DFT results

[AM05] Cd2SeS [Pmc21]: hole mass (harmonic mean over directions) = 0.254 m_e